Calculated properties

Crystal, Case, Method, Remark, Result
reaction of the silicon oxynitride model cluster Si(NH2)2(OH)-OSiH3 with H3PO4 and H3O⁺ in water to break the Si–O bond, "3 further explicit waters, etchant at 1 mol/L, its parts already together, associative path", LC-ωPBE-D3(BJ)/SMD//B3LYP-D4, "this method missed its lab check; in ωB97M-V/SMD it lies below a neighboring minimum, so is no barrier from that side", "Gibbs energy of the fourth transition state relative to the separated reactants (H transfer, 25 °C) -37.4 kJ/mol; Gibbs energy of the sixth transition state relative to the separated reactants (H transfer, 25 °C) -88.5 kJ/mol; Gibbs energy of the seventh transition state relative to the separated reactants (H transfer, 25 °C) -73.3 kJ/mol"
hydrolysis of the Si–N bond in the silicon nitride cluster model SiF3-N(SiH3)2 by water in aqueous solution, "6 further explicit waters, in pure water, associative path", PBE0-D3(BJ)/SMD//B3LYP-D4, this method missed its lab check, "Gibbs energy of the fourth transition state relative to the separated reactants (Si-N breaks, 25 °C) 13.4 kJ/mol; Gibbs energy of the product complex relative to the separated reactants (25 °C) -19.1 kJ/mol"